First-principles data

HISS predicts that a pair made of Si substituting for Hf and C substituting for O (SiHf–CO) in monoclinic HfO<sub>2</sub> [P2<sub>1</sub>/c, No. 14] (O sublattice position coordinated by 3 Hf atoms, mean separation 2.08 Å, total spin magnetization 1 μB (charge state +3), 0 μB (charge state +2)) (remark: it has rearranged away from the named sites; such values missed their lab check) has a vertical emission energy for recombination of a conduction band electron with the defect in charge state +3 of 1.77 eV and a vertical photoionization energy for electron emission from charge state +2 of 4.88 eV.
LAK on r²SCAN geometries gives an O atom (bonded to 1 In, 1 Ga and 1 Zn at 1.82 to 2.08 Å) in amorphous 2:1:3 indium-gallium-zinc oxide (pristine structure from quench run 4) (remark: such values missed their lab check; a learned potential made the glass) a C_Q (e²qQ/h) of ¹⁷O of 4.60 MHz.
HSE06 ΔSCF on r²SCAN+rVV10 geometries predicts that a surface Al atom (bonded to 3 N, and to Cl of the adsorbate; 0.1 Å above the adsorbate-free surface's top heavy atom) beside reacted Cl2 (split into Cl (on Al) and Cl (on N)) on clean AlN(10-10) surface (coverage 1.08 × 10¹⁴ cm⁻²) (remark: its lab check passed, but had no case like this; its calibration, in a metal, may not carry over; other products may be lower) has a binding energy E<sub>b</sub> of the aluminum 2p3/2 level with respect to the vacuum level of the surface without adsorbates (calibrated to one measured line) of 78.52 eV.
LAK on r²SCAN geometries predicts that an In atom (with a share of the trapped electrons; neighbours O at 2.17, 2.18, 2.50 and 2.53 Å; nearest metal Zn at 2.66 Å; 1.79 Å from the defect) at an O vacancy holding one H (charge -1; as H on metal; the missing O was bonded to 1 In and 3 Zn; nearest metals Zn at 1.7 Å, In at 1.8 Å, Zn at 2.2 Å, Zn at 2.5 Å and Zn at 3.5 Å) in amorphous 1:1:2 indium-gallium-zinc oxide (remark: such values missed their lab check, which had only other elements; a learned potential made the glass; it may ionize in a larger cell; metals trap two of the electrons, and in HSE06 such forms are almost never as stable as charge +1; the sign means little, as η is near 1) has a C_Q (e²qQ/h) of ¹¹⁵In of -266 MHz and an electric-field-gradient (EFG) asymmetry η of 0.99.
HSE06 (relaxed in HSE06) + transition-state theory with r²SCAN prefactors gives missing oxygen atom in amorphous In-Ga-Zn oxide with In, Ga and Zn in the atomic ratio 1:2:1 (171-atom model no. 8) (remark: a learned potential made the glass; not checked against measurements; corrected for the glass's own relaxation) a log₁₀ D<sub>q</sub> (cm² s⁻¹), q = +2, at 100 °C of -20.2, a log₁₀ D<sub>q</sub> (cm² s⁻¹), q = +2, at 200 °C of -16.2, a log₁₀ D<sub>q</sub> (cm² s⁻¹), q = +2, at 300 °C of -13.6 and a log₁₀ D<sub>q</sub> (cm² s⁻¹), q = +2, at 400 °C of -11.8.
HSE gives Cu at an interstitial site (Cu<sub>i</sub>) in ordered Mg<sub>0.25</sub>Zn<sub>0.75</sub>Se [P-43m, No. 215] (alloy with ordered site occupancies) a nearest-neighbor Cu-Se distance (charge state +1) of 2.50 Å.
GGA-PBEsol gives rutile TiO<sub>2</sub> with 1 Ti replaced by In and 1 by V in a supercell of 16 formula units (most stable configuration found, fully relaxed cell, monoclinic Cm, parent rutile axes with a ≤ b, monodomain, constant strain, T = 0 K) (remark: the same calculation in r2SCAN+rVV10 missed its lab check; the cell is polar, so this may be a frozen ferroelectric's response; undoped rutile TiO2 comes out much too soft) a minimum principal static relative permittivity of 156, an intermediate principal value of the static permittivity tensor of 164 and a largest eigenvalue of the static dielectric tensor of 213.
r²SCAN predicts that an extra Pd atom in amorphous Mo2C (relaxed from the largest voids, mean over sites) (remark: this method missed its lab check; a learned potential made the glass; other atoms move most in some hops; some hops don't start from their lowest state; single hops understate the barrier to diffusion) has a minimum single-hop barrier of 1.78 eV and a saddle-point energy of the lowest-barrier hop relative to bulk Pd of 3.23 eV.
RPBE predicts that Mn diffusion along the Σ7 (111) twist grain boundary in fcc Cu (remark: the same calculation in r2SCAN missed its lab check) has a ΔE for moving the solute from its most stable bulk Cu site to the segregation site (negative = downhill) of -0.02 eV.
binary-encounter-Bethe (BEB) theory on G0W0 levels//ωB97X-D3(BJ) gives gaseous Al(iPr)Cl2 (name: dichloro(isopropyl)aluminium) (remark: not checked against measurements) a total electron impact ionisation cross-section at 12 eV of 0.240 Å², a total electron impact ionisation cross-section at 15 eV of 2.31 Å², a total electron impact ionisation cross-section at 20 eV of 6.85 Å², a total electron impact ionisation cross-section at 30 eV of 13.0 Å², a total electron impact ionisation cross-section at 50 eV of 17.7 Å² and a total electron impact ionisation cross-section at 70 eV of 18.4 Å².
r²SCAN-D4//ωB97X-D3(BJ) predicts that the gas-phase ligand exchange Ni(CH2CHCH2)Cp + GeH4 → NiHCp + GeH3CH2CHCH2 (remark: not checked against measurements; the saddle lies below the separated products) has an enthalpy of activation at 298 K (triplet pathway, from separated reactants) of 131.6 kJ mol⁻¹.
ωB97M-V/SMD//B3LYP-D4 predicts that F⁻-induced rupture of the Si-O linkage in the Si(CF<sub>3</sub>)(OH)<sub>2</sub>-OSiH<sub>3</sub> cluster (a model of a low-k film or a silane monolayer) in aqueous solution (associative pathway, 3 additional explicit waters, etchant concentration 1 mol/L) (remark: this method missed its lab check; the change with temperature is unreliable) has a largest free energy barrier at 80 °C measured from the reactants or any preceding minimum of 83.3 kJ mol⁻¹ and a log₁₀(k<sub>TST</sub>/s⁻¹) per bond (80 °C, [etchant] = 1 M) of 0.5.